{"compound": "NaBiSe2", "space_group": "Fd-3m", "system": "(001) surface, 15.1 Å film", "method": "DFT (PBE)", "surface energy [J/m2]": 0.2}
{"compound": "hexagonal antiperovskite Ba3NBi(10-10)", "system": "t_film = 13.5 Å", "method": "PET-MAD-S 1.6 (machine-learned potential)", "surface energy [J/m2]": 0.4}
{"compound": "rock-salt ScN", "space_group": "Fm-3m", "system": "(001) surface, 13.5 Å film", "method": "WC", "surface energy [J/m2]": 1.3}
{"compound": "Ga2Al3P2As3(100)", "space_group": "No. 44", "system": "t_film = 5.9 Å", "method": "TPSS", "remark": "doubtful: it includes the strain energy of another functional's geometry", "surface energy [J/m2]": 0.8}
{"compound": "TiMo", "space_group": "Cmmm", "system": "(100) surface, 7.8 Å film", "method": "PET-MAD-S 1.6 (machine-learned potential)", "surface energy [J/m2]": 2.7}
{"compound": "AgAl(11-20)", "space_group": "No. 166", "system": "t_film = 5.9 Å", "method": "PET-OMat-S (machine-learned potential)", "surface energy [J/m2]": 0.8}
{"compound": "β-Sn3N4(0001)", "system": "t_film = 8.6 Å", "method": "DFT (PBE)", "remark": "doubtful: it includes the strain energy of another functional's geometry", "surface energy [J/m2]": 1.5}
{"compound": "SeS(001)", "space_group": "No. 123", "system": "t_film = 16.5 Å", "method": "vdW-DF2", "remark": "doubtful: it includes the strain energy of another functional's geometry", "surface energy [J/m2]": -0.1}
{"compound": "chalcopyrite NaPN2", "space_group": "I-42d", "system": "(110) surface, 7.0 Å film", "method": "PET-OMat-S (machine-learned potential)", "surface energy [J/m2]": 1.4}
{"compound": "CuAl3(111)", "space_group": "No. 221", "system": "t_film = 9.0 Å", "method": "DFT (PBEsol)", "surface energy [J/m2]": 0.9}
{"compound": "ScInO3(11-20)", "space_group": "No. 148", "system": "t_film = 10.7 Å", "method": "DFT (PBEsol)", "remark": "doubtful: it includes the strain energy of another functional's geometry", "surface energy [J/m2]": 1.5}
{"compound": "CdHg4ZnSe6", "space_group": "Cm", "system": "(010) surface, 6.4 Å film", "method": "PBE+D3(BJ)", "remark": "doubtful: it includes the strain energy of another functional's geometry", "surface energy [J/m2]": 0.4}
{"compound": "ReSTe(110)", "space_group": "No. 216", "system": "t_film = 8.8 Å", "method": "DFT (PBEsol)", "surface energy [J/m2]": 1.3}
{"compound": "PdNiGe2(100)", "space_group": "No. 31", "system": "t_film = 3.5 Å", "method": "DFT (PBEsol)", "surface energy [J/m2]": 1.3}
{"compound": "NbAs2(100)", "space_group": "No. 12", "system": "t_film = 12.1 Å", "method": "DFT (LDA)", "surface energy [J/m2]": 1.8}
{"compound": "tetragonal GeO2(110)", "system": "t_film = 9.4 Å", "method": "revPBE+D3(BJ)", "remark": "doubtful: it includes the strain energy of another functional's geometry", "surface energy [J/m2]": 1.4}
{"compound": "WGeSi", "space_group": "Cmcm", "system": "(001) surface, 11.6 Å film", "method": "PET-OMat-S (machine-learned potential)", "surface energy [J/m2]": 1.7}
{"compound": "Ba2TiMnSb4(100)", "space_group": "No. 119", "system": "t_film = 8.9 Å", "method": "PET-OMat-S (machine-learned potential)", "surface energy [J/m2]": 0.5}
{"compound": "ScCu2InO4", "space_group": "C2/m", "system": "(010) surface, 6.4 Å film", "method": "MACE-MPA-0 (machine-learned potential)", "surface energy [J/m2]": 0.9}
{"compound": "PdSe2(001)", "space_group": "No. 205", "system": "t_film = 9.4 Å", "method": "MACE-MPA-0 (machine-learned potential)", "surface energy [J/m2]": 0.2}
{"compound": "BeZnSe2(110)", "space_group": "No. 122", "system": "t_film = 9.7 Å", "method": "PET-MAD-S 1.6 (machine-learned potential)", "surface energy [J/m2]": 0.5}
{"compound": "FeCoB(110)", "space_group": "No. 69", "system": "t_film = 5.3 Å", "method": "DFT (PBE)", "remark": "doubtful: it includes the strain energy of another functional's geometry", "surface energy [J/m2]": 2.8}
{"compound": "ZrSiS(100)", "space_group": "No. 129", "system": "t_film = 16.0 Å", "method": "PET-OMAD-S (machine-learned potential)", "surface energy [J/m2]": 1.7}
{"compound": "KSbO3(11-20)", "space_group": "No. 148", "system": "t_film = 5.4 Å", "method": "DFT (PBE)", "remark": "doubtful: it includes the strain energy of another functional's geometry", "surface energy [J/m2]": 0.6}
{"compound": "Pd2PtCo3O6", "space_group": "C2/m", "system": "(100) surface, 19.0 Å film", "method": "PET-MAD-S 1.6 (machine-learned potential)", "surface energy [J/m2]": 2.7}
{"compound": "AgLiS(100)", "space_group": "No. 63", "system": "t_film = 4.5 Å", "method": "PBE+D3", "remark": "doubtful: it includes the strain energy of another functional's geometry", "surface energy [J/m2]": 0.5}
{"compound": "rock-salt CaSe", "space_group": "Fm-3m", "system": "(110) surface, 6.2 Å film", "method": "MS2", "remark": "doubtful: it includes the strain energy of another functional's geometry", "surface energy [J/m2]": 0.9}
{"compound": "NiCuAl(010)", "space_group": "No. 8", "system": "t_film = 5.5 Å", "method": "DFT (r2SCAN)", "remark": "doubtful: it includes the strain energy of another functional's geometry", "surface energy [J/m2]": 1.8}
{"compound": "WC-type MoP(11-20)", "system": "t_film = 4.8 Å", "method": "SevenNet-0 (machine-learned potential)", "surface energy [J/m2]": 1.5}
{"compound": "GaAl4P3As2(11-20)", "space_group": "No. 160", "system": "t_film = 3.9 Å", "method": "WC", "remark": "doubtful: it includes the strain energy of another functional's geometry", "surface energy [J/m2]": 0.7}
{"compound": "ScZnAlO4", "space_group": "R3m", "system": "(11-20) surface, 4.9 Å film", "method": "rigid-ion Morse (force field)", "surface energy [J/m2]": 1.0}
{"compound": "Au", "space_group": "Fm-3m", "system": "(111) surface, 14.5 Å film", "method": "PBE+D3(BJ)", "remark": "doubtful: it includes the strain energy of another functional's geometry", "surface energy [J/m2]": 1.4, "experiment": "Au (fcc, Fm-3m): mean surface energy 1.4 J/m² (solid surface tension)"}